Calculated properties

compound; space group; system; theory; remark; result
lone molybdenum adatom at a close-packed step on Mo(110) whose edge has ruthenium in every second site; -; -; PBEsol; the added element's arrangement is assumed; energy at the step's foot relative to the terrace -0.547 eV
gas-phase reaction HN(CH3)2 + cyclo[NHSiH2NHSiH2] → CH3N(CH3)SiH2NHSiH2NH2; -; "second reactant: a molecular model of a silazane ring of two Si; surface modeled: silicon nitride"; ωB97X-D3(BJ); a structure keeps a stray imaginary mode; "Si-N distance (reacting bond in the second reactant) 1.73 Å; Si-N Mayer bond order (reacting bond in the second reactant) 1.05; Hirshfeld charge on the Si at the reaction site in the second reactant 0.42 e"
YF3(010) facet; -; ligand transfer F* + SiCl4 → Cl* + SiFCl3, which hands Cl to a top Y atom (originally bonded to 8 F), periodic surface cell, 1.66 nm² in area; HSE06-D3(BJ)//r²SCAN+rVV10; r2SCAN+rVV10 missed its lab check on barriers; "activation barrier (from the adsorbed state) 0.72 eV; transition-state energy (relative to the separated reactants) 0.12 eV; reverse barrier (from the adsorbed products) 1.12 eV; overall barrier (largest rise from any state to a later one, desorption included) 0.72 eV"
third transition state in the aqueous cleavage of the Si-N bond of Si(OSiH3)2(NH2)-NHSiH3 (a cluster model of silicon oxynitride) by HF2⁻; -; "3 further explicit waters, etchant at 1 mol/L, associative path; at this point: H transfer"; ωB97M-V/SMD//B3LYP-D4; -; "Si-N Wiberg bond order (bond to the leaving group) 0.51; intrinsic atomic orbital charge on the central Si 1.84 e; intrinsic atomic orbital charge on the leaving N -1.04 e"
gaseous ClF2⁻; -; singlet, anion of: chlorine difluoride; ωB97X-D3(BJ); -; "Hirshfeld charge on the Cl atom -0.14 e; Hirshfeld charge on each F atom -0.43 e"
reaction SiN(C(CH3)(NCH3))(CH3)* → Me-amd* + Si* on Si-terminated CoSi2(111); -; Me-amd: N,N'-dimethylacetamidinate; harmonic transition-state theory on optB88-vdW//rev-vdW-DF2; the same calculation in rev-vdW-DF2 missed its lab check on barriers; "log10 of the forward rate constant in s⁻¹ (200 °C) -2.3; log10 of the forward rate constant in s⁻¹ (300 °C) 0.6; log10 of the forward rate constant in s⁻¹ (400 °C) 2.6; log10 of the backward rate constant in s⁻¹ (300 °C, per site at unit coverages) 4.1"
dried amorphous SiO2, with strained, exposed Si and 1.4 free OH per nm²; -; "C atom (in C2H4O; bonded to H, O and C, and to O of the surface) of reacted MeCHO (inserted into a surface Si-O bond), coverage 0.69 per nm²"; PBEsol ΔSCF on r²SCAN+rVV10 geometries; "not checked against measurements; one small patch, and a learned potential made the glass; the surface is metastable, as it has a lower form; other products may be lower"; core-level C 1s binding-energy shift (relative to C bonded to H, O and C in gaseous MeCHO) -0.17 eV
(benzene)(1,3-cyclohexadiene)ruthenium adsorbed on β-Si3N4(0001) with 6.0 NH2 and 6.0 NH per nm²; -; molecular adsorption, coverage 0.67 nm⁻²; HSE06-D3//r²SCAN+rVV10; not checked against measurements; adsorption energy (negative if bound) -0.73 eV
gas-phase reaction TaCl4(OiPr) → TaHCl4 + Me2CO; -; -; r²SCAN-D4//PBE0-D3(BJ); "not checked against measurements; the saddle lies below the separated products; a structure keeps a stray imaginary mode"; activation enthalpy at 298 K (one step) 159.7 kJ/mol
Nb(CH3O)3 adsorbed on the Si-terminated NbSi2(10-12) surface; -; -; rev-vdW-DF2; -; "shortest bond from adsorbate Nb to surface Si 2.59 Å; shortest bond from adsorbate Nb to surface Nb 3.00 Å; shortest bond from adsorbate O to surface Nb 2.17 Å; shortest bond from adsorbate O to surface Si 1.76 Å; longest Nb-O bond length within the adsorbate 2.35 Å; longest C-O bond length within the adsorbate 1.44 Å"
gaseous BH(OEt); -; name: ethoxohydridoboron; r²SCAN-D4//ωB97X-D3(BJ); not checked against measurements; "vertical ionization energy 7.98 eV; adiabatic ionization energy 6.33 eV; adiabatic electron affinity -0.05 eV; anion vertical detachment energy 0.21 eV"
model native oxide of W: a-WO3, 4.1 OH nm⁻²; -; reaction O-H* + RuCp2 → O-Ru(C5H5)* + CpH (RuCp2 = bis(cyclopentadienyl)ruthenium), 1.46 nm² of surface per supercell; optB88-vdW//r²SCAN+rVV10; "not checked against measurements; one patch of a glass that a learned potential made; other bonds change too"; "reaction energy (from the separated reactants to the separated products) 0.03 eV; desorption energy of the gaseous product 0.36 eV"
Br-loss channel forming ZrBr2⁻ in DEA to gaseous ZrBr3; -; -; PBE0-D3(BJ)//ωB97X-D3(BJ); "not checked against measurements; a ground state's spin is unsure"; thermochemical threshold energy at 0 K 3.20 eV
gaseous WF2Cl3; -; name: trichlorodifluorotungsten; ωB97X-D3(BJ); -; "zero-point energy 0.239 eV; lowest harmonic wavenumber 96 cm-1; highest harmonic wavenumber 724 cm-1"
Ir on Mo's site in free-standing monolayer 2H-MoSe2; -; -; r²SCAN+rVV10; not checked against measurements; formation energy when neutral (from fcc Ir and bcc Mo) 3.41 eV
InN; P63mc; growth-type intrinsic stacking fault (I1) on (0001), in-plane biaxial strain of −2% (negative = compressive); r2SCAN; -; "expansion normal to the fault 0.012 Å; step in an electron's potential energy across the fault (going towards the cation face) -0.068 eV"